First-principles data

- rhombohedral F3Fe, (01-12) slab, terminated by a half layer of F over F and Fe: r2SCAN+U position of filled surface states above the valence band edge 1.12 eV, energy separation of unfilled surface states below the conduction-band bottom 0.12 eV, azimuthally averaged tensile surface stress 0.2 N/m
- AlCuHg2Te4 (Pmn21), Fe_Cu defect: r2SCAN+rVV10 with HSE06 band edges number of unpaired electrons in the +1 charge state 4, number of unpaired electrons in the 0 charge state 3
- ZnSO4 (Cmcm), (112) surface, ending in O over O, from the bulk band edges: r²SCAN E_vac − E_VBM 8.44 eV
- CuNiSbS3 (P212121): r²SCAN E_form -0.39 eV atom⁻¹
- chalcopyrite As2CdSi, C_As defect, in the growth regime where the defect forms most readily: r2SCAN with HSE06 band edges E_form (EF at midgap) 2.10 eV
- CSc (Pnma), (001) slab, terminated by Sc over 2 C, Sc and Sc: r²SCAN azimuthally averaged tensile surface stress 0.1 N/m
- Ca2INaO6 (P21/c), (011) slab, terminated by a half layer of Na over O: r²SCAN position of filled surface states above the valence band edge 0.30 eV, azimuthally averaged tensile surface stress 0.1 N/m
- Sr2ZnWO6 (I4/m), (112) surface, ending in 2 O over O: r²SCAN position of filled surface states above the valence band edge 0.37 eV, azimuthally averaged tensile surface stress 0.4 N/m
- Gd2Ti0.75Sn1.25O7 (Fd-3m), substitutionally disordered alloy: r²SCAN mean abs. μ_spin in Gd spheres 6.84 μB
- GeKO5P (Pna21), F_O defect, site at 0.23 0.55 0.69, multiplicity 4, Wyckoff letter a: r2SCAN with HSE06 band edges (+/-) CTL above the VBM 4.33 eV, (+/-) CTL below the CBM 1.31 eV
- Ni2Y (Fd-3m), (111) slab, terminated by a half layer of Ni over Y: r²SCAN azimuthally averaged tensile surface stress 3.2 N/m
- Ga2MgMnRh4 (P4/mmm), (101) slab, terminated by a half layer of MgMn over 2 Rh: r²SCAN atom-projected moment m of the Mn atoms closest to the surface 4.11 μB